Computed values

r2SCAN with HSE06 band edges run on diamond (C), interstitial Mn (Mn_i), using elemental reference phases for the atomic chemical potentials (remark: a lower state may be missing; not checked against measurements) finished: formation energy for E_F in the middle of the band gap = 14.96 eV, energetically most favorable charge state, Fermi level halfway between VBM and CBM = 0.00 e
r²SCAN run on wurtzite GaN (space group P63mc), Sn on Ga's site next to a vacancy of N, charge 0 (remark: such values missed their lab check, which had only other elements) finished: defect-induced change in the 2p binding energy of one gallium atom 5.5 Å from the center of the defect (initial-state model, relative to the perfect crystal) = -0.12 eV
r2SCAN+rVV10 run on acetic acid adsorbed on amorphous HfO2 with 6.7 F per nm², intact molecule, surface coverage 0.84 nm^-2 (remark: not checked against measurements; one small patch, and a learned potential made the glass; the surface is metastable, as it has a lower form; at best metastable, as a reacted form is lower in r2SCAN+rVV10; a bond of the surface opens) finished: adsorption energy (negative if bound) = -1.66 eV
RPBE//rev-vdW-DF2 run on the reaction iPr-amd* → CH3CH(CH2)NC(CH3)NCH(CH3)CH3* + H* on Al/Ni-terminated NiAl(110), iPr-amd: N,N'-diisopropylacetamidinate finished: activation energy from the adsorbed reactant = 1.38 eV